Calculated properties

## monoclinic ZrO2 (P21/c, no. 14), defect pair of N substituting for O and an O-site vacancy, charge +1, on the O site with 3 Zr at 2.05 to 2.16 Å and the O site with 4 Zr at 2.15 to 2.27 Å, atom: Zr with 5 O at 2.06 to 2.27 Å and 1 N at 2.08 Å, 2.1 Å from the defect
r²SCAN ΔSCF results
remark: such values missed their lab check, which had only other elements
ΔEB(Zr 3d) relative to the perfect crystal: -0.30 eV
initial-state contribution to the Zr 3d core-level shift relative to the perfect crystal: -0.19 eV
final-state contribution to the Zr 3d core-level shift relative to the perfect crystal: -0.11 eV